## In4Ga2P5As (space group Pm), neutral In vacancy (site 1 of 4), 24-atom cell
TASK results
total magnetization of the cell: 1.098 μ_B
largest local magnetic moment (spin contribution): 0.363 μ_B

## MgRuNiGa(110) (space group F-43m, no. 216), 6.3 Å film
BEEF-vdW results
remark: doubtful: it includes the strain energy of another functional's geometry
specific surface energy: 1.6 J/m^2

## Ca2PtAu (space group Amm2), Ni substituting for Pt, 1 in 6
HSE results
substitution energy: 1.8 eV

## CrCo5As (space group P4/mmm), Ni substituting for Co (12-fold site), 1 in 20
GGA-PBEsol results
density of states within about 0.4 eV of the Fermi energy: 1.032 states/eV per atom
spin polarization near the Fermi level: -18.13 %
total magnetization of the cell: 3.859 μ_B
largest local magnetic moment (spin contribution): 0.728 μ_B

## Co5Ni4Cu2Ag (space group Cm, no. 8)
GGA-PBEsol results
density of states within about 0.4 eV of the Fermi energy: 1.057 states/eV per atom
spin polarization near the Fermi level: -64.71 %
largest local magnetic moment (spin contribution): 1.693 μ_B

## hexagonal perovskite barium nickel trioxide, Mg on the Ni site (Mg_Ni), 1 in 6
vdW-DF results
calculated maximum gap around the Fermi energy: 1.266 eV
calculated HOMO-LUMO gap: 0.000 eV

## InAl3P3Sb (space group R3m), neutral Al vacancy (next to 1 P and 3 Sb), 32-atom cell, from the pure elements
AM05 results
remark: doubtful: it includes the strain energy of another functional's geometry
formation energy: 2.1 eV

## ZrRhSn (space group P-62c, no. 190), Ag on the Rh site (Ag_Rh) (9-fold site), 1 in 12
HSE results
substitution energy: 2.9 eV

## Ti4Nb4Si5Ge3 (space group Pm, no. 6), neutral Nb monovacancy (V_Nb) (next to 2 Ge, 2 Nb, 6 Si and 2 Ti), 32-atom cell
GGA-PBEsol results
density of states within about 0.4 eV of the Fermi energy: 0.622 states/eV per atom

## Sc3Rh4Cu(10-10) (space group R-3m, no. 166), 3.8 Å film
HSE12 results
density of states within about 0.2 eV of the Fermi energy: 0.306 states/eV per atom

## NbVAu (space group Cmmm, no. 65)
PET-OMat-S (machine-learned potential) results
transverse wave speed c_T in a polycrystalline solid: 2.008 km/s
elastic Debye temperature θ_D: 265.4 K

## RbLiCd3O4(010) (space group Cm, no. 8), 7.3 Å film
r²SCAN results
IP: 4.8 eV